Compound  Symmetry  Case  Functional  Remark  Result
CaZn2TeO6  R3  S_{O} center (site 1 of 2), 1 in 24  PBEsol  doubtful: the cell isn't fully relaxed  substitution energy 2.66 eV
La3Ga6SiGe5  R3  -  BEEF-vdW  doubtful: it includes the strain energy of another functional's geometry  ΔH_mix relative to LaGa2Ge2 (P-3m1) and LaGa2Si2 (P-3m1) 0.158 meV atom⁻¹